Calculated properties

TiN(111), with a full layer of O in the places of the next N, and H on one O in three, carrying the product of Ru(chd)(CO)3 → Ru(chd)(CO)2* + CO, reaction Ru(chd)(CO)2* + H2 → Ru(chd)(CO)(H2)* + CO, 10 Pa gas pressure, 0.93 nm² cell | transition-state theory on r²SCAN+rVV10 (remark: not checked against measurements; the ligand could probably leave far faster unaided; the saddle may be that of another motion; with estimated vibrations) | base-10 logarithm of the per-site net rate in s⁻¹ at 150 °C, assuming no competing reactions -18.8 | base-10 logarithm of the per-site net rate in s⁻¹ at 250 °C, assuming no competing reactions -14.7 | base-10 logarithm of the per-site net rate in s⁻¹ at 350 °C, assuming no competing reactions -11.9 | base-10 logarithm of the per-site net rate in s⁻¹ at 450 °C, assuming no competing reactions -9.9